## BaSrTeBr₂ (P2/m)
LDA (VWN) results
remark: doubtful: it includes the strain energy of another functional's geometry
Sr₂TeBr₂–Ba₂TeBr₂ mixing energy (R3̄m endmembers as reference): 3.009 meV per atom